Simulation summary

At the PET-OMAD-S (machine-learned potential) level, tetragonal LaSc4Ga5 (P4/mmm) shows a shear modulus (Hill average) of 31.35 GPa, a Young's modulus (Hill average) of 82.61 GPa, an elastic constant C11 of 86.25 GPa, an elastic constant C12 of 66.50 GPa, an elastic constant C13 of 70.34 GPa and an elastic constant C33 of 94.33 GPa.